Computed values

transition-state theory on r2SCAN+rVV10 run on bare (110) face of tungsten, H2O adsorbed on a full inhibitor layer of aniline (bound by aniline → C6H6N* + ½ H2; 2.0 per nm²), surface cell area 1.48 nm² (remark: this method missed its lab check on layers' densities and losses; includes a rearrangement of the surface) finished: Arrhenius activation energy of molecular desorption at 250 °C = 0.70 eV, log10(A_des / s⁻¹) for molecular desorption at 250 °C = 15.9, log10 of the first-order rate constant for molecular desorption in s⁻¹ at 150 °C = 7.6, log10 of the first-order rate constant for molecular desorption in s⁻¹ at 250 °C = 9.2, log10 of the first-order rate constant for molecular desorption in s⁻¹ at 350 °C = 10.2, log10 of the first-order rate constant for molecular desorption in s⁻¹ at 450 °C = 11.0
transition-state theory on optB88-vdW//r2SCAN+rVV10 run on bare (0001) face of ruthenium, (cyclopentadienyl)tris(dimethylamido)hafnium adsorbed on a full inhibitor layer of 1,3-dimethylimidazol-2-ylidene (bound by IMe → C5H7N2* + ½ H2; 3.8 per nm²), less one molecule per cell,, surface cell area 1.57 nm² (remark: not checked against measurements; with estimated vibrations) finished: Arrhenius activation energy of molecular desorption at 250 °C = 1.19 eV, log10 of the first-order rate constant for molecular desorption in s⁻¹ at 150 °C = 4.9, log10 of the first-order rate constant for molecular desorption in s⁻¹ at 250 °C = 7.6, log10 of the first-order rate constant for molecular desorption in s⁻¹ at 350 °C = 9.4
transition-state theory on rev-vdW-DF2//r2SCAN+rVV10 run on amorphous Si3N4 with 4.3×10¹⁴ cm⁻² NH2 and 4.3×10¹⁴ cm⁻² NH, tetrakis(dimethylamido)hafnium adsorbed on a full inhibitor layer of 2,2,6,6-tetramethyl-3,5-heptanedione (enol) (bound by Hthd + NH2* → C11H19O2* + NH3; 1.7 per nm²), less one molecule per cell,, surface cell area 1.16 nm² (remark: not checked against measurements; one patch of a glass that a learned potential made; the reference layer relaxed to a lower form; the slab has a lower form; with estimated vibrations) finished: Arrhenius activation energy of molecular desorption at 250 °C = 0.82 eV, log10 of the first-order rate constant for molecular desorption in s⁻¹ at 150 °C = 9.3, log10 of the first-order rate constant for molecular desorption in s⁻¹ at 250 °C = 11.2, log10 of the first-order rate constant for molecular desorption in s⁻¹ at 350 °C = 12.4
transition-state theory on ωB97M-V//r2SCAN+rVV10 run on methylated a-SiO2 representing SiOCH, with surface densities of 2.8 nm⁻² for Si-CH3 and 1.4 nm⁻² for OH, bis(ethylcyclopentadienyl)ruthenium adsorbed on a full inhibitor layer of HCOOH (bound by HCOOH + OH* → CHO2* + H2O; 1.4 per nm²), surface cell area 1.45 nm² (remark: not checked against measurements; one patch of a glass that a learned potential made; the slab may have a lower form; with estimated vibrations) finished: Arrhenius activation energy of molecular desorption at 250 °C = 0.65 eV, log10 of the first-order rate constant for molecular desorption in s⁻¹ at 150 °C = 10.4, log10 of the first-order rate constant for molecular desorption in s⁻¹ at 250 °C = 11.9, log10 of the first-order rate constant for molecular desorption in s⁻¹ at 350 °C = 12.9